crystal & space group & theory & result \\
\hline
neodymium disulfide & P4/nmm & r2SCAN & mean Bader charge (Nd) 1.95 e; mean Bader charge (S) -0.98 e \\
Cs2F12YZn3 & R-3m & r2SCAN & net moment 0.00 μB per atom \\
Ge4La2Pt3Ru & P-4m2 & r2SCAN & electrons per atom (filled shells, Pt 5d) 8.9; band centre from the Fermi level (filled shells, Pt 5d) -4.14 eV; electrons per atom (filled shells, Ge 4s) 1.4; band centre from the Fermi level (filled shells, Ge 4s) -9.23 eV; electrons per atom (filled shells, Ge 4p) 2.7; band centre from the Fermi level (filled shells, Ge 4p) -3.81 eV \\
Cl8CsNpRb2 & P2/m & r2SCAN+rVV10 & sizes of spin moments (with spin-orbit coupling, Np) 2.46 μB; sizes of spin moments (with spin-orbit coupling, Cl) 0.02 μB; net spin moment (with spin-orbit coupling) 2.53 μB per formula unit \\